(010)-oriented Sc$_{6}$GeSe$_{2}$S$_{3}$ surface [No. 12], 16.8 Å thick | HSE06 | E$_{vac}$ − E$_{F}$ 2.93 eV
Zr$_{4}$SnSe$_{10}$ [No. 12] | HSE12s | calculated lowest direct bandgap 1.331 eV
(101)-oriented PtCuGa$_{4}$ surface [No. 123], 10.1 Å thick | HISS+SOC | E$_{vac}$ − E$_{F}$ 4.28 eV
U2SbN2 [P-3m1], (11-20) surface, 5.7 Å film | PBEsol | net spin moment 0.53 μB per atom
(10$\bar{1}$0)-oriented Ti$_{3}$Cu$_{4}$Si$_{2}$ surface [No. 189], 5.2 Å thick | PBEsol | density of states within about 0.2 eV of the Fermi energy 0.955 states/eV per atom
(11$\bar{2}$0)-oriented Ba$_{2}$Pt$_{2}$Al surface [No. 166], 4.4 Å thick | HISS | E$_{vac}$ − E$_{F}$ 2.11 eV
HfTiMoNi, slab cut parallel to the (110) plane, approx. thickness 9 Å, Pt instead of the outermost Ni | HSE06 | E$_{vac}$ − E$_{F}$ 4.53 eV
TiTaW2Co12 [Amm2], Zr substituting for W (site 1 of 2), 1 in 4 | HSE06 | density of states within about 0.4 eV of the Fermi energy 0.378 states/eV per atom
Ba$_{2}$Ca$_{2}$PBiO [No. 107], neutral barium-site vacancy (14-fold site), 35-atom supercell, elemental reference states | PBEsol (remark: doubtful) | defect formation enthalpy ΔH$_{f}$ 3.68 eV
HfNi$_{2}$Si$_{2}$ [No. 139], tin-for-silicon substitution, 1 in every 10 substituted | r²SCAN | substitution energy 2.18 eV
MgHf3N [Cmcm] | PBEsol | density of states within about 0.4 eV of the Fermi energy 0.598 states/eV per atom
Nb$_{2}$Rh$_{9}$Zn [No. 123], neutral rhodium-site vacancy (site 1 of 4), 48-atom supercell, elemental reference states | PBEsol | defect formation enthalpy ΔH$_{f}$ 2.18 eV
HgZnSe2 [Cm], (010) surface, 8.3 Å film | HSE06 | E$_{vac}$ − E$_{VBM}$ 6.06 eV
SiWO$_{5}$ [No. 15], indium-for-silicon substitution, 1 in every 4 substituted | HSE06 | calculated largest E$_{g}$ near the Fermi energy 3.398 eV | calculated occupied-unoccupied gap 0.266 eV | total spin moment m$_{s}$ of the cell 1 μB | highest spin magnetic moment among all atomic sites 0.202 μB
InGaAlP3 [Cc] | r2SCAN+D3(BJ) | V/N 21.7 A^3/atom
In$_{3}$Al$_{2}$As$_{2}$Sb$_{3}$ [No. 160] | HSE06 | calculated occupied-unoccupied gap 0.110 eV
Hf$_{3}$ZrNi$_{4}$Ga$_{2}$BiSb [No. 5] | SG4 | V/N 17.7 A^3/atom
NbV$_{2}$W$_{9}$ [No. 71] | optB88-vdW | density of states within about 0.4 eV of the Fermi energy 0.464 states/eV per atom
(110)-oriented MoMn$_{2}$Ga surface [No. 225], 8.2 Å thick | BEEF-vdW (remark: doubtful) | net spin moment 1.30 μB per atom
ordered WS$_{1.5}$Te$_{0.5}$ [No. 10], free-standing 2D crystal, number of layers: 2 | PET-OMat-S+D3(BJ) (machine-learned potential) | energy of cleavage 0.54 J m⁻²
Ir$_{2}$Ag$_{3}$PtNi$_{2}$Al$_{8}$ [No. 38] | PET-OMat-S (machine-learned potential) | G$_{VRH}$ 44.80 GPa | E$_{Hill}$ 122.1 GPa | highest Gamma-point phonon wavenumber of the calculated cell 354.3 cm⁻¹ | mixing energy relative to IrPt$_{2}$NiAl$_{4}$ and IrAg$_{2}$NiAl$_{4}$ in the I4mm structure -9.572 meV per atom | polycrystalline Poisson's ratio ν (Hill average) 0.363 | longitudinal wave velocity of the polycrystalline aggregate 4.828 km/s
Li$_{2}$O [No. 225], tin-for-lithium substitution, 1 in every 16 substituted | r2SCAN+rVV10 | total spin moment m$_{s}$ of the cell 1 μB | highest spin magnetic moment among all atomic sites 0.143 μB
Cu2CdSiS2Se2 [Fmm2], (110) surface, 13.9 Å film | PBEsol | calculated electronic band gap 0.51 eV
Ba$_{3}$Ga$_{2}$Ge$_{2}$ [No. 71] | PET-OMat-S (machine-learned potential) (remark: without LO-TO splitting) | ω$_{max}$(Γ) 215 cm⁻¹
Pt$_{2}$NiAg [No. 166] | HISS | net spin moment 0.45 μB per atom
ordered GeSe$_{0.5}$Te$_{0.5}$ [No. 26] | r2SCAN+rVV10 | hole effective mass (harmonic mean over directions) 0.458 m0
(010)-oriented Ba$_{2}$CaIn$_{2}$Sb$_{4}$ surface [No. 12], 10.2 Å thick | r²SCAN | E$_{vac}$ − E$_{F}$ 3.72 eV
(10$\bar{1}$1)-oriented Nb$_{6}$Ni$_{7}$ μ phase surface, 4.1 Å thick | HSE06 | density of states within about 0.2 eV of the Fermi energy 0.796 states/eV per atom
(11$\bar{2}$0)-oriented Hf$_{4}$GeC$_{2}$Bi surface [No. 187], 6.7 Å thick | PBEsol | density of states within about 0.2 eV of the Fermi energy 0.479 states/eV per atom
KMnCl$_{3}$ [No. 11], neutral manganese self-interstitial, 30 atoms per supercell | HSE06 (remark: not the ground state) | calculated largest E$_{g}$ near the Fermi energy 1.759 eV | calculated occupied-unoccupied gap 1.200 eV | total spin moment m$_{s}$ of the cell 33 μB | highest spin magnetic moment among all atomic sites 4.512 μB
(100)-oriented SrMg$_{2}$PtGa surface [No. 107], 8.7 Å thick | SevenNet-0 (machine-learned potential) | surface energy per unit area 0.63 J m⁻²
(0001)-oriented Ag$_{2}$CuAl$_{2}$ surface [No. 166], 10.7 Å thick | r²SCAN | surface energy per unit area 1.01 J m⁻²